First-principles data

Q: What does GFN1-xTB (tight binding) give for Si5Ge3 (space group P-43m, cubic) (-2.25% [110] uniaxial strain)?
A: The lowest optical phonon at the zone centre (negative if imaginary) is 77.26 cm⁻¹.

Q: What does rigid-ion Morse (force field) give for rhombohedral BaTiO3 (space group R3m) (remark: doubtful)?
A: The lowest optical phonon at the zone centre (negative if imaginary) is 191.6 cm⁻¹.

Q: What does Stillinger-Weber (force field) give for Zn3Se2Te (space group Imm2, orthorhombic)?
A: The lowest optical phonon at the zone centre (negative if imaginary) is 89.89 cm⁻¹.

Task: estimate the DFT-PBE result for InCuCs2I6 (space group Fm-3m, cubic) (at 1 GPa).
Answer: lowest optical phonon at the zone centre (negative if imaginary) 14.08 cm⁻¹

Q: What does DFT (LDA) give for 2H-gallium phosphide?
A: The lowest optical phonon at the zone centre (negative if imaginary) is 76.00 cm⁻¹.

Task: estimate the AM05 result for a free-standing 2D crystal of PbSnSSe.
Answer: lowest optical phonon at the zone centre (negative if imaginary) 25.94 cm⁻¹

Q: What does MACE-MPA-0 (machine-learned potential) give for IrNi3Si8 (space group P4/mmm)?
A: The lowest optical phonon at the zone centre (negative if imaginary) is 71.31 cm⁻¹.

Task: estimate the Stillinger-Weber (force field) result for HgCdSeTe (space group R3m, rhombohedral).
Answer: lowest optical phonon at the zone centre (negative if imaginary) 52.10 cm⁻¹

Task: estimate the DFT-PBE result for MgZn3O4 (space group P3m1) (-0.5% biaxial strain in the (0001) plane).
Answer: lowest optical phonon at the zone centre (negative if imaginary) 73.44 cm⁻¹

Q: What does DFT-PBEsol give for a free-standing 2D crystal of Ge2PBr (biaxially strained in plane by +2%)?
A: The lowest optical phonon at the zone centre (negative if imaginary) is 39.87 cm⁻¹.

Task: estimate the DFT (LDA) result for BP (space group P-6m2) (+2% biaxial strain in the (0001) plane).
Answer: lowest optical phonon at the zone centre (negative if imaginary) 41.28 cm⁻¹

Q: What does DFT-PBEsol give for 4H-CdTe (space group P63mc)?
A: The lowest optical phonon at the zone centre (negative if imaginary) is 23.66 cm⁻¹.